Compound, Symmetry, Case, Theory, Result
CaScSb, "P4/nmm, no. 129", -, rev-vdW-DF2, DOS within ~0.2 eV of EF 1.063 states/eV per atom
TaMo3, Immm, +4.5% shear strain between [010] and [001], DFT (PBEsol), DOS within ~0.2 eV of EF 0.479 states/eV per atom; Fermi-surface average of vF 7.306 10⁵ m/s; total energy per atom referenced to zero strain 14.99 meV/atom; shearing stress 6.771 GPa
ordered Mn2Ga0.5Al0.5, "Cmmm, no. 65", "-3.6% biaxial strain in the (001) plane, other dimensions held", DFT (r2SCAN), DOS within ~0.2 eV of EF 0.895 states/eV per atom; total energy per atom referenced to zero strain 55.64 meV/atom; avg. in-plane stress (+ = tension) -24.26 GPa
AuRhIn2, "P4/mmm, no. 123", on the lattice of IrRhIn2, hybrid DFT (HSE06), DOS within ~0.2 eV of EF 0.272 states/eV per atom; Fermi-surface average of vF 10.31 10⁵ m/s
Ge2SiC, "P-4m2, no. 115", at 3 GPa, TPSS, DOS within ~0.2 eV of EF 0.061 states/eV per atom
Ti3Ir2NiAl3, "P-62m, no. 189", "+4.5% biaxial strain in the (0001) plane, other dimensions held", hybrid DFT (HSE06), DOS within ~0.2 eV of EF 0.143 states/eV per atom; total energy per atom referenced to zero strain 77.02 meV/atom; avg. in-plane stress (+ = tension) 16.78 GPa
ReSSe, "P-3m1, no. 164", -, SCAN, DOS within ~0.2 eV of EF 0.597 states/eV per atom
DyRh2PtB, "P4/mmm, no. 123", -, hybrid DFT (HSE06), DOS within ~0.2 eV of EF 0.040 states/eV per atom; degree of spin polarisation around EF -4.36 %; maximum spin magnetic moment on a single atom 5.029 Bohr magnetons
ZrNbN2, Pmmn, -, optB88-vdW, DOS within ~0.2 eV of EF 0.418 states/eV per atom
BaCdGe, "P63/mmc, no. 194", on the lattice of BaAuGe, DFT-LDA, DOS within ~0.2 eV of EF 0.355 states/eV per atom
MgPt2Al, "I4/mmm, no. 139", on the lattice of MgPt2In, hybrid DFT (HSE06), DOS within ~0.2 eV of EF 0.187 states/eV per atom; Fermi-surface average of vF 12.84 10⁵ m/s
TaVMoRu, "P4mm, no. 99", "+1.5% biaxial strain in the (100) plane, other dimensions held", DFT (PBEsol), DOS within ~0.2 eV of EF 0.480 states/eV per atom; Fermi-surface average of vF 3.562 10⁵ m/s; total energy per atom referenced to zero strain 12.29 meV/atom; avg. in-plane stress (+ = tension) 8.569 GPa
Cu6ZnGe, P-6m2, -, hybrid DFT (HSE06), DOS within ~0.2 eV of EF 0.258 states/eV per atom
ReB2-type RuB2, "P63/mmc, no. 194", -, DFT (r2SCAN), DOS within ~0.2 eV of EF 0.339 states/eV per atom
W2Mo, "Cmmm, no. 65", -, DFT (r2SCAN), DOS within ~0.2 eV of EF 0.451 states/eV per atom; orientationally averaged unscreened plasma frequency 7.181 eV; (ρλ)_avg over directions 8.361 10⁻¹⁶ Ω m²
BaAuO2, "P63/mmc, no. 194", +3.38% shear strain between [0001] and [11-20], MVS, DOS within ~0.2 eV of EF 1.575 states/eV per atom